Within r²SCAN+rVV10, the (401) surface of CaSb2O4 [C2/m] (ending in Sb (out of CaSb) over O (out of SbO2), O, SbO (out of SbO2), Ca (out of CaSb) and O, from the bulk band edges) is found to have a VBM depth below vacuum of 5.08 eV. A cobalt-for-strontium substitution (Co(Sr)) in SrAu2O4 [I41/a] was studied in r²SCAN with HSE06 band edges, where its emission FWHM at 300 K for electron capture in charge state +1 equals 0.30 eV. The boron-boron pair (B(Ge)–B(Si)) in zinc-blende SiGe (ordered arrangement of the alloy atoms) was studied in HSE06 (remark: at or just beyond a band edge in HSE06), where its ε(0/2−) − E_v equals -0.01 eV and its E_c − ε(0/2−) equals 1.10 eV. Within HSE06, the calcium-niobium pair (Ca(Zr)–Nb(Zr)) in monoclinic ZrO2 [P21/c] (remark: the host may rearrange around Ca_Zr–Nb_Zr(+1)) is found to have an ε(+/−) − E_v of 1.08 eV and an E_c − ε(+/−) of 4.13 eV.